Computed values

When triclinic Ni2 O3 Sb1 (#2) is calculated with HSE, the calculated smallest direct band-gap energy Eg,dir is 1.64 eV and the calculated Eg (with SOC) is 1.63 eV. When C6H4Cl2 (P21/c) is calculated with HSE, the calculated smallest direct band-gap energy Eg,dir is 5.04 eV and the calculated Eg (with SOC) is 4.90 eV. We ran HSE on monoclinic C4H6F4O2 (#14) and found that its calculated smallest direct band-gap energy Eg,dir is 7.93 eV and its calculated Eg (with SOC) is 7.93 eV. We ran HSE on tetragonal O4 Pt1 Ti1 (#109) and found that its calculated smallest direct band-gap energy Eg,dir is 2.36 eV, its calculated Eg (with SOC) is 2.35 eV and its calculated minimum vertical band gap in the presence of SOC is 2.39 eV. When orthorhombic potassium metaarsenite (#57) is calculated with HSE, the calculated smallest direct band-gap energy Eg,dir is 5.21 eV and the calculated Eg (with SOC) is 5.13 eV. We ran HSE on orthorhombic Cu2 Ir1 Np1 O8 (#65) and found that its calculated smallest direct band-gap energy Eg,dir is 0.34 eV. When monoclinic F2 O6 Rb1 (#12) is calculated with HSE, the calculated smallest direct band-gap energy Eg,dir is 0.09 eV. We ran HSE on K2NaUBr6 (P21/c) and found that its calculated smallest direct band-gap energy Eg,dir is 3.17 eV. When orthorhombic Ce1 Cs1 Te3 Zn1 (#63) is calculated with HSE, the calculated smallest direct band-gap energy Eg,dir is 2.32 eV. When triclinic Br8 Cr1 K1 Sn2 (#2) is calculated with HSE, the calculated smallest direct band-gap energy Eg,dir is 2.46 eV and the calculated Eg (with SOC) is 2.33 eV. When cubic Al3 Cl1 K4 O12 Si3 (#218) is calculated with HSE, the calculated smallest direct band-gap energy Eg,dir is 6.30 eV and the calculated Eg (with SOC) is 6.30 eV. When Cs6CdBr8 (Fm-3m) is calculated with HSE, the calculated smallest direct band-gap energy Eg,dir is 4.57 eV, the calculated Eg (with SOC) is 4.38 eV and the calculated minimum vertical band gap in the presence of SOC is 4.48 eV.